alpha-cristobalite SiO2 (101) surface carrying 4.9 × 10¹⁴ single silanols/cm², band of the O-H stretch of weakly hydrogen-bonded OH bonded to Si (the 2nd highest in wavenumber of 3 such; 2 modes per cell) at the reacting site after the step O-H* + HfCp2Cl2 → O-Hf(C5H5)2Cl* + HCl, 1.6 nm² supercell
functional: r²SCAN+rVV10
remark: such values missed their lab check in r2SCAN+rVV10; the product may have lower forms; rough for a hydrogen-bonded group
anharmonic wavenumber (Morse estimate): 3536 cm-1